An O atom (bonded to 1 In, 2 Ga and 1 Zn; 2.62 Å from the defect) at an O vacancy (charge 0; the missing O was bonded to 1 In, 1 Ga and 2 Zn; nearest metals Zn at 1.7 Å, Zn at 1.7 Å, Ga at 1.7 Å, In at 2.4 Å and In at 3.4 Å) in melt-quenched amorphous InGaZnO4 (quench rate 270 K/ps) was studied in HSE06 on r2SCAN geometries (remark: such values missed their lab check; a learned potential made the glass; includes a lasting rearrangement of the glass), where its ¹⁷O NMR quadrupolar coupling parameter C_Q equals -2.12 MHz.

Within optB88-vdW//r2SCAN+rVV10, the reaction Mo(C6H6)(C6H6·H)* + H2 → MoH(C6H6)* + C6H6·H2 on amorphous SiO2 with 4.1 OH per nm², carrying the product of O-H* + Mo(C6H6)2 → O-Mo(C6H6)(C6H6·H)* (1.45 nm² cell) (remark: not checked against measurements; one patch of a glass that a learned potential made; the precursor's own reaction is doubtful; the slab has a lower form) is found to have a ΔE, separated reactants → adsorbed products of 0.29 eV, a reaction energy from the separated reactants to the separated products of 1.72 eV and an energy required to desorb the gaseous product of 1.43 eV.